{"formula": "initially clean Al(111) with 21.8 F atoms added per nm²", "case": "recoil ejection of AlF from the surface, AlF with its shared ligands kicked outward normal to the surface, its Al bonded to 3 surface Al and 5 surface F atoms, its F atoms making 1 bonds to surface Al, Al 1.01 Å under the uppermost atom, 0.83 nm², 0 K", "xc": "r2SCAN molecular dynamics", "remark": "not checked against measurements", "kinetic energy left in the outward centre-of-mass motion of AlF₃ once free of the surface, estimated for a recoil of 12.74 eV [eV]": 1.16, "kinetic energy left in the outward centre-of-mass motion of AlF₃ once free of the surface, estimated for a recoil of 13.64 eV [eV]": 2.65, "kinetic energy left in the outward centre-of-mass motion of AlF₃ once free of the surface, estimated for a recoil of 15.63 eV [eV]": 4.31}